Calculated properties

Q: What does PET-MAD-S 1.6 (machine-learned potential) give for PtSn4 (Ccce, no. 68)?
A: The formation enthalpy is -0.22 eV atom⁻¹.

Q: What does LDA give for a sheet of SnGeS2 (remark: doubtful: it includes the strain energy of another functional's geometry)?
A: The formation enthalpy is -0.37 eV atom⁻¹.

Task: estimate the SevenNet-0 (machine-learned potential) result for Zr4C3N (Pm-3m, no. 221).
Answer: formation enthalpy -1.11 eV atom⁻¹

Q: What does PBEsol give for InAlHf2O6 (P4/mmm)?
A: The formation enthalpy is -2.33 eV atom⁻¹.

Q: What does PBEsol give for YbIn2Sb2 (P-3m1, no. 164)?
A: The formation enthalpy is -0.28 eV atom⁻¹.

Task: estimate the PBE+U result for GdRhZn (Pnma, no. 62).
Answer: formation enthalpy -0.66 eV atom⁻¹

Measurements on MoN (phase not stated) find a formation enthalpy of -17 kcal/mol.
Q: What does optB88-vdW give for NiAs-type MoN?
A: The formation enthalpy is -0.61 eV atom⁻¹.

Q: What does r2SCAN+D3(BJ) give for In4Ga2P3As3 (Cm, no. 8) (remark: doubtful: it includes the strain energy of another functional's geometry)?
A: The formation enthalpy is -0.38 eV atom⁻¹.

Task: estimate the PET-MAD-S 1.6 (machine-learned potential) result for Ga3Al4PAs6 (Cm, no. 8).
Answer: formation enthalpy -0.55 eV atom⁻¹

Q: What does PBEsol give for Nb6HgSn (Pm-3, no. 200) (remark: doubtful: it includes the strain energy of another functional's geometry)?
A: The formation enthalpy is -0.05 eV atom⁻¹.

Measurements on Rb2PbCl6 (Fm-3m) find a formation enthalpy of -1293 kJ/mol (single crystal, 298 K).
Q: What does PBEsol give for Rb2PbCl6 (Fm-3m, no. 225)?
A: The formation enthalpy is -1.36 eV atom⁻¹.

Task: estimate the rVV10 result for GeSi11 (P3m1, no. 156) (remark: doubtful: it includes the strain energy of another functional's geometry).
Answer: formation enthalpy 0.02 eV atom⁻¹

Task: estimate the PBE result for InAlO3 (R3c) (remark: doubtful: it includes the strain energy of another functional's geometry).
Answer: formation enthalpy -2.18 eV atom⁻¹

Q: What does PET-OMat-S (machine-learned potential) give for GaAlNP (P3m1)?
A: The formation enthalpy is -0.41 eV atom⁻¹.

Q: What does PBE give for In6P3As2Sb (P3m1)?
A: The formation enthalpy is -0.18 eV atom⁻¹.

Task: estimate the PBE result for Tm2CoNi2 (Cmce).
Answer: formation enthalpy -0.38 eV atom⁻¹

Task: estimate the PBE result for TaTiGeSi3 (C2, no. 5).
Answer: formation enthalpy -0.44 eV atom⁻¹

Q: What does r²SCAN give for a two-dimensional structure of Ti2Te2P?
A: The formation enthalpy is -1.02 eV atom⁻¹.

Task: estimate the rev-vdW-DF2 result for SnGe7 (Amm2, no. 38).
Answer: formation enthalpy 0.03 eV atom⁻¹

Task: estimate the PBE result for TiNb2TaC4 (P2/m).
Answer: formation enthalpy -0.73 eV atom⁻¹

Task: estimate the PBE result for L12 PtNi3 (Pm-3m, no. 221).
Answer: formation enthalpy -0.07 eV atom⁻¹

Task: estimate the SevenNet-l3i5 (machine-learned potential) result for TiHf2O6 (C222, no. 21).
Answer: formation enthalpy -3.19 eV atom⁻¹

Q: What does PBEsol give for MnTa2NbO8 (Imm2, no. 44) (remark: not the ground state)?
A: The formation enthalpy is -2.55 eV atom⁻¹.

Task: estimate the rev-vdW-DF2 result for Sn2MgO3 (P4/nmm, no. 129).
Answer: formation enthalpy -1.79 eV atom⁻¹

Q: What does LAK give for In4AlAs5 (Cm, no. 8) (remark: doubtful: it includes the strain energy of another functional's geometry)?
A: The formation enthalpy is -0.46 eV atom⁻¹.

Task: estimate the PBE+D3 result for Ga4AlSb5 (I-4, no. 82).
Answer: formation enthalpy -0.17 eV atom⁻¹

Task: estimate the PBEsol result for AgAuIn2O4 (P-6m2, no. 187).
Answer: formation enthalpy -1.04 eV atom⁻¹

Task: estimate the r²SCAN result for HfSi5C3Ge3 (Pm) (remark: doubtful: it includes the strain energy of another functional's geometry).
Answer: formation enthalpy 0.25 eV atom⁻¹

Measurements on Si3N4 (P31c) find a formation enthalpy of -828.9 kJ/mol (α).
Q: What does vdW-DF-cx give for alpha-Si3N4 (remark: doubtful: it includes the strain energy of another functional's geometry)?
A: The formation enthalpy is -1.35 eV atom⁻¹.

Q: What does PBE give for ZrGe3Si2N8 (Pm, no. 6) (remark: doubtful)?
A: The formation enthalpy is -0.52 eV atom⁻¹.

Task: estimate the PBE result for Nb4Sb2O (P-6m2) (remark: doubtful: it includes the strain energy of another functional's geometry).
Answer: formation enthalpy -0.39 eV atom⁻¹

Q: What does MACE-MPA-0 (machine-learned potential) give for GaAl3Te4 (I-42m)?
A: The formation enthalpy is -0.13 eV atom⁻¹.